MoP2 [Cmc2_1], (010) face, 22.3 Å slab by DFT (PBEsol) -> mean distance to the nearest neighbour 2.268 Å, distance between the film's outermost nuclei 21.24 Å, shortest distance between two atoms 2.154 Å
WMoO6 [P4mm], neutral Mo-on-W antisite, 32-atom cell by DFT (PBE) -> calculated gap between filled and empty levels 0.101 eV
Ga2AlBAs4 [Pm] by DFT (PBE) -> density 4.693 g/cm³, mean distance to the nearest neighbour 2.299 Å, lattice constant a 5.563 Å, lattice constant b 3.883 Å, lattice constant c 7.813 Å, β of the conventional cell 90.11 °
tetragonal BaFe2As2, (101) face, 11.4 Å slab by DFT (r2SCAN) (remark: doubtful) -> density of states within about 0.2 eV of the Fermi level 0.960 states/eV per atom
IrPtSi2 [Pmn2_1], (100) face, 5.3 Å slab by rev-vdW-DF2 -> work function 5.08 eV
Cd6S3Te2Se [P31m] by HSE03 (remark: doubtful: it includes the strain energy of another functional's geometry) -> energy of mixing from Cd2SSe and Cd2STe in the P3m1 structure -0.318 meV/atom
La4BiSb [I4mm] by DFT (PBE) -> lattice constant a 4.690 Å, lattice constant c 18.40 Å, density 7.274 g/cm³, mean distance to the nearest neighbour 3.348 Å, shortest distance between two atoms 3.316 Å
GeSiO4 [Pmn2_1], (100) face, 7.0 Å slab by revPBE+D3(BJ) (remark: doubtful: it includes the strain energy of another functional's geometry) -> surface energy 2.72 J/m²